First-principles data

Mn_n cluster (n = 4) on silylated α-cristobalite SiO<sub>2</sub>(101) (OSiMe3 coverage 2.4 nm⁻², OH coverage 2.4 nm⁻²) by r2SCAN+rVV10 (remark: this method missed its lab check; reactions weren't searched for, so a lower one may exist) → relative energy of the surface-bond-cleaving geometry versus the lowest-lying intact geometry -1.78 eV